First-principles data

Mn₅ZnGa₄ (space group P4/mmm, tetragonal), Ge_Ga (site 1 of 2), dopant: Ge, 5%
functional: DFT-PBEsol
density of states within about 0.4 eV of the Fermi level: 0.567 states/eV per atom
spin polarisation near the Fermi level: -30.48 %
net spin moment of the cell: 60.97 μB
largest spin moment on one atom: 2.578 μB

Ca₄Pt₃Ag (space group R3̄m, rhombohedral)
functional: DFT-HSE06
density of states within about 0.4 eV of the Fermi level: 0.243 states/eV per atom

AgCuHgSiS₄ (space group I4̄, tetragonal), Sb_S, substitution level 1/16
functional: r²SCAN+D3(BJ)
remark: doubtful: it includes the strain energy of another functional's geometry
substitution energy: 2.1 eV

BaBrI (space group P6̄2m, hexagonal)
functional: DFT-r2SCAN
hole mass (harmonic mean over directions): 0.915 m_e
shear modulus (Hill average): 13.80 GPa
Young's modulus (Hill average): 35.55 GPa
elastic constant C11: 45.73 GPa
elastic constant C12: 18.58 GPa
elastic constant C13: 20.87 GPa

SrPt₄As₆ (space group C2/c, monoclinic), Te_As (site 1 of 3), substitution level 1/24
functional: DFT (LDA)
remark: doubtful: it includes the strain energy of another functional's geometry
substitution energy: 0.7 eV

V₅Au (space group Cmmm, orthorhombic), Au_V⁰ (site 2 of 3), 24-atom host supercell
functional: DFT-PBEsol
density of states within about 0.4 eV of the Fermi level: 1.038 states/eV per atom

TaCuGe (space group Pnma, orthorhombic), (001) surface, 14.7 Å thick layer
functional: r²SCAN+SOC
theoretical band gap: 0.0 eV

ZrIrCoZn (space group F4̄3m, cubic)
functional: DFT-r2SCAN
formation energy: -0.5 eV per atom

InGaAl2Sb4 (space group P-42m), Sn substituting for In, 1 in 6
functional: DFT-r2SCAN
density of states within about 0.4 eV of the Fermi level: 0.396 states/eV per atom

MoVSe₄ (space group Pmma, orthorhombic), Se_V⁰, 24-site supercell, all Δμ = 0 relative to the elemental phases
functional: DFT (LDA)
remark: doubtful: it includes the strain energy of another functional's geometry
formation energy: 3.7 eV

CaB₂C₂ (space group I4/mcm, tetragonal)
functional: DFT-PBEsol
remark: doubtful: two programs disagree under PBEsol
electron effective mass: 0.55 electron masses

Hf2TiInN (space group P4/mmm), Mo substituting for Ti, 1 in 6
functional: SOGGA
substitution energy: 1.2 eV

NbTi₅Si₆ (space group Immm, orthorhombic), Al_Si (site 1 of 3), substitution level 1/12
functional: PET-OMat-S (machine-learned potential)
substitution energy: 0.2 eV

Li2H4O2BrI (space group Pmm2)
functional: DFT-HSE06
theoretical widest gap near the Fermi level: 5.130 eV
theoretical gap between filled and empty levels: 5.130 eV

IrNi₂ (space group I4/mmm, tetragonal), (001) surface, 15.4 Å thick layer
functional: DFT-HSE06
remark: doubtful: it includes the strain energy of another functional's geometry
surface energy: 2.2 J/m²

BaMg₅Pt₂ (space group Immm, orthorhombic)
functional: DFT-PBEsol
density of states within about 0.2 eV of the Fermi level: 0.531 states/eV per atom
shear modulus (Hill average): 22.90 GPa
Young's modulus (Hill average): 59.20 GPa
Poisson's ratio (Hill average): 0.292
longitudinal speed of sound in a polycrystal: 3.654 km/s
transverse speed of sound in a polycrystal: 1.979 km/s